Computed values

transition-state theory on RPBE//r2SCAN+rVV10 gives the reaction O-SiMe2(NMe2)* + MeOH → O-SiMe2(OMe)* + HNMe2 (co-reactant's ligand exchange; following O-H* + SiMe2(NMe2)2 → O-SiMe2(NMe2)* + HNMe2; the grafted Si is bonded to one O of the surface) on silanol-terminated SiO₂(101) in the α-cristobalite structure, αOH = 4.9 OH/nm² (single silanols only) (cell cross-section 1.63 nm² parallel to the surface) (remark: r2SCAN+rVV10 missed its lab check on barriers; a higher saddle may lie on the way) a log10 of the rate constant of crossing the barrier in s⁻¹ (from the adsorbed state, 100 °C) of -7.9, a log10 of the rate constant of crossing the barrier in s⁻¹ (from the adsorbed state, 200 °C) of -3.5, a log10 of the rate constant of crossing the barrier in s⁻¹ (from the adsorbed state, 300 °C) of -0.7 and a log10 of the rate constant of crossing the barrier in s⁻¹ (from the adsorbed state, 400 °C) of 1.3.

r2SCAN meta-GGA gives a Ga atom (bonded to 4 O at 1.82 to 1.88 Å) (the lower in coupling of 2 such) in low-density non-crystalline InGaZnO₄ (mass density 4.75 g/cm³) (non-defective cell, melt-quench realization 4) (remark: such values missed their lab check; a learned potential made the glass) a quadrupole coupling C_Q of ⁷¹Ga of 14.2 MHz and a field-gradient asymmetry η of 0.21.